| formula | system | theory | remark | activation energy for defect diffusion (charge +1, 100–400 °C) [eV] | Arrhenius pre-exponential of the diffusivity as log10(D_0 in cm²/s), q = +1, T = 100–400 °C |
|---|---|---|---|---|---|
| H at an interstitial site in amorphous InGaZnO4 formed by cooling at 270 K/ps | simulation cell of 168 atoms, sample ID 1 | HSE06 + transition-state theory with r2SCAN prefactors | a learned potential made the glass; the activation energy is too high, to judge by measurements | 1.35 | -0.8 |